{"compound": "diamond (C)", "system": "substitutional platinum, charge -1, spin 3/2, about Td symmetry, nucleus: C with 4 C at 1.49 to 1.56 Å, 2.59 Å from the atom with the most spin, mean of 12 alike", "method": "hybrid DFT (HSE06)", "A_iso(¹³C) [MHz]": -1.70, "anisotropic ¹³C HFC A_aniso (A∥ = A_iso + 2A_aniso) [MHz]": 0.46, "Voronoi spin population of the atom [electrons]": 0.016, "PAW-sphere s spin population of the atom [electrons]": -0.001, "atomic p spin population ρ_p (PAW sphere) [electrons]": -0.008}